Calculated properties

Calculations on a BeZnGe₂As₄(100) slab [I-42m] (slab thickness = 11.1 Å) with PBEsol yield an electron work function of 4.5 eV.

With PBEsol, we obtain for a neutral Si-on-Mo antisite (Si_{Mo}) in MoSi₂O₆ [C2/c] (calculated in a cell of 36 atoms) a DOS near E_F (about ±0.4 eV) of 0.234 states/eV per atom.

Calculations on a Mo₂Al(10-11) slab [P-3m1] (slab thickness = 4.4 Å) with PBEsol yield an electron work function of 4.0 eV.

Calculations on Se substituting for As in CoAsS [P213] (1 in 8) with r²SCAN yield an a-axis length of 5.568 angstrom, an avg. dopant–NN distance (4 neighbors) of 2.344 angstrom and a ΔV/V (per-atom volumes) of 0.570 %.